Simulation summary

a-Al<sub>2</sub>O<sub>3</sub> with OH coverage of 7.2 nm⁻², surface O atom (bonded to H and Al, and to Si of the adsorbate; 0.2 Å below the adsorbate-free surface's top heavy atom) beside intact adsorbed SiF4, surface coverage 0.90 nm⁻² by r²SCAN ΔSCF on r²SCAN+rVV10 geometries (remark: its lab check passed, but had no case like this; one small patch, and a learned potential made the glass; the surface is metastable, as it has a lower form; a bond of the surface opens) => O 1s BE (vs. E<sub>vac</sub> of the adsorbate-free surface, one-point calibration to experiment) 539.45 eV, O 1s relative binding energy (substrate line set to zero) 3.42 eV, initial-state O 1s chemical shift referenced to the substrate signal 2.31 eV, final-state contribution to the O 1s core-level shift relative to the substrate peak 1.11 eV
bare Pt(111) surface relative to amorphous SiO<sub>2</sub> with 4.1 OH nm⁻², initial uptake of HfCl4 after the inhibitor trimethoxy(propyl)silane (100 Pa; a layer with a one-molecule gap in each cell wherever it stays), under 10 Pa of precursor by transition-state theory on r²SCAN+rVV10 (no better than guessing on published processes) (remark: this method missed its lab check on sticking probabilities; first steps on ideal surfaces, not a film's selectivity; one patch of a glass that a learned potential made; the slab has a lower form; this approach missed its lab check on selectivity; uptake on Pt(111) is rough) => log10[uptake rate on Pt(111) / uptake rate on SiO<sub>2</sub>] at 150 °C 0.0, log10[uptake rate on Pt(111) / uptake rate on SiO<sub>2</sub>] at 250 °C 0.0, log10[uptake rate on Pt(111) / uptake rate on SiO<sub>2</sub>] at 350 °C 0.0
decomposition of surface-bound Ru(CH<sub>3</sub>C(O)CHC(CH<sub>2</sub>)O) to adsorbed Ru and adsorbed CH<sub>3</sub>C(O)CHC(CH<sub>2</sub>)O on ruthenium (10-15) by RPBE//rev-vdW-DF2 (remark: this method puts whole depositions too far uphill) => ΔE<sub>r</sub> (each adsorbed species calculated separately) 0.41 eV
solid C4H14N2Si2 (SMILES CN(C)N1[SiH2]CC[SiH2]1), molecular solid, P21/c, 4 f.u. per primitive cell by rev-vdW-DF2 (remark: this method missed its lab check on differences between like compounds; this functional's sublimation energies depend on the pseudopotentials) => electronic energy change on sublimation (no vibrational terms) 76.6 kJ/mol, molar enthalpy of sublimation at T = 298 K 71.9 kJ/mol, energy required to separate the crystal into isolated molecules frozen at their crystal geometry 77.5 kJ/mol, ΔE<sub>relax</sub> (isolated molecule, crystal geometry → optimized geometry) -0.9 kJ/mol
Re(0001) with 5.7×10¹⁴ Cl/cm² on its terrace, etch step *ReCl3 + *Cl → ReCl4(g) (the Re is an adatom, and takes Cl from the terrace), 1.05 nm² supercell by r²SCAN+rVV10 (remark: not checked against measurements; the open-shell product is less sure) => maximum energy climb along the path through desorption, from any state to a later one 4.60 eV
hydroxylated wurtzite ZnO(0001), with 5.6 bridging OH per nm², reaction O-H* + RuO4 → O-RuO3(OH)*, 1.08 nm² cell by rev-vdW-DF2//r²SCAN+rVV10 (remark: not checked against measurements; other bonds change too; the polar slab has an unscreened field) => energy of the adsorbed products relative to the separated reactants, with surface annealing -0.82 eV
CNb in Fm-3m, cubic, vacancy-mediated migration of Ru, replacing niobium, with a niobium-site vacancy as its partner by DFT (r2SCAN) (remark: this method missed its lab check) => extrinsic diffusion activation energy (fixed vacancy concentration) 4.03 eV
amorphous indium-gallium oxide (1:2 In:Ga), O atom (bonded to 1 In and 3 Ga; 2.34 Å from the defect) at an O vacancy holding one H (charge +1; as H on metal; the missing O was bonded to 1 In and 3 Ga; nearest metals Ga at 2.1 Å, Ga at 2.1 Å, In at 2.2 Å, Ga at 2.4 Å and Ga at 3.2 Å) by DFT (r2SCAN) (remark: not checked against measurements; a learned potential made the glass; without the cell's charged background, about 0.2 eV higher per unit of positive charge; with the core hole its sign may differ) => ΔE<sub>B</sub>(O 1s, initial state) with respect to the pristine-film O average 0.45 eV, initial-state oxygen 1s core-electron binding energy minus that of the same atom without the defect 0.53 eV